We ran HSE06 on r²SCAN geometries on an O atom (bonded to 3 In and 1 Zn; 3.16 Å from the defect) at interstitial H (charge -1; as H on metal; nearest metals In at 1.8 Å, Zn at 2.1 Å, Ga at 2.7 Å, Zn at 3.1 Å and Ga at 3.5 Å) in amorphous multicomponent oxide with In, Ga and Zn cations in a mole ratio of 3:2:1 (remark: such values missed their lab check; a learned potential made the glass; usually not the lowest form at this charge) and found that its ¹⁷O quadrupole coupling constant (C_Q) is 2.53 MHz.